DFT results

HSE06@PBE gives AsNbO4 (Cmmm) a computed band gap of 1.34 eV. PBEsol gives Ga4Se3Te3 (C2) a computed band gap of 0.52 eV. PBEsol gives CdTi4P4S (I4/mmm) (under 4 GPa) a computed band gap of 0.00 eV. HSE06@PBE gives GeS (P63mc) a computed band gap of 1.41 eV. In experiments on GeS (B16, Pnma), the band gap is 1.77 eV. HSE06@PBE gives aluminium niobate (I41/a) a computed band gap of 4.99 eV. HSE06@PBE predicts that BaMg2P2 (P-3m1) (under biaxial strain of +2.25% in the (0001) plane) has a computed band gap of 1.78 eV. PBEsol predicts that ZrMoN2 (P-3m1) (uniaxially strained by -2% along [0001]) has a computed band gap of 0.00 eV. PBE+D3(BJ) gives GaBNAs (P-6m2) (under 0.5 GPa) a computed band gap of 0.00 eV. HSE06@PBE predicts that ordered Sn0.5Ge0.5O2 (Cmmm) (under 7.5 GPa) has a computed band gap of 3.21 eV. r²SCAN+rVV10 predicts that Pt3PdGe2Si2 (Pm) (under biaxial strain of +1.5% in the (010) plane) has a computed band gap of 0.00 eV. GW (G0W0@PBEsol) predicts that CaMgOS (R3m) (under 7.5 GPa) has a computed band gap of 3.96 eV. HSE06@PBE gives AgAlSSe (Cc) (+1.5% biaxial strain in the (010) plane, other dimensions held) a computed band gap of 2.43 eV. HSE06@PBE gives ordered BeI1.25Br0.75 (P1) (under 1 GPa) a computed band gap of 5.04 eV. PW91 predicts that CuAu-ordered Ga0.5Al0.5N has a computed band gap of 2.86 eV. PBE predicts that cubic perovskite caesium cadmium fluoride (Pm-3m) (uniaxially strained by +1% along [110]) has a computed band gap of 3.32 eV. PBE predicts that Ba2F2ClI (P4mm) (under uniaxial strain of +1% in the [110] direction, other dimensions fixed) has a computed band gap of 4.51 eV. r²SCANh gives CdPbSSe (Pmm2) a computed band gap of 1.59 eV. r²SCAN gives BaCaCr2O6 (P4/mmm) (remark: not the ground state) a computed band gap of 0.00 eV. LDA gives Ba2GaFeO4F2 (I4/mmm) (on the lattice of Ba2ScGaO4F2) a computed band gap of 0.00 eV. PBEsol gives Al3As2Sb (Imm2) (-2% biaxial strain in the (001) plane) a computed band gap of 0.76 eV. HSE06 gives ordered Sn0.2Ge0.1Si0.7 (Imm2) a computed band gap of 0.52 eV. HSE06@PBE predicts that cubic zirconium oxide sulfide (under biaxial strain of +0.75% in the (001) plane) has a computed band gap of 3.74 eV. r²SCAN+rVV10 predicts that boron monophosphide (P-6m2) (starting from the WC-type structure) has a computed band gap of 0.00 eV. In the lab, BP (adamantine, F-43m) shows a band gap of 2.0 eV (300 K). PBE gives Ca2LaTaO6 (Pmm2) (same cell size and shape as Pb2LaTaO6) a computed band gap of 2.38 eV.